DFT results

We ran HSE06 on MnFe4Ni3 (space group C2, No. 5) and found that its electronic density of states near the Fermi level (within about 0.2 eV) is 0.307 states/eV per atom, its degree of spin polarisation around E_F is -27.32 % and its maximum local spin moment is 3.849 μ_B.
We ran PBEsol on GeCO4 (space group I-4) and found that its static dielectric constant ε_0 is 6.